Computed values

r²SCAN gives one hydrogen atom introduced into the amorphous Ta50Si20N30 structure (in one cell, at the highest saddle of the easiest endless path, with nearby atoms Si 1.88, Ta 1.91, Ta 2.35 Å away) (remark: a learned potential made the glass) a lowest of three H normal-mode frequencies (imaginary), host fixed of 796 cm^-1, a vibrational wavenumber of H in the frozen host (intermediate of three modes) of 737 cm^-1 and a highest of the three H vibrational frequencies with host atoms fixed of 1474 cm^-1.